rhombohedral gallium iron oxide (#148), (0001) face; r2SCAN; specific surface energy: 1.3 J/m^2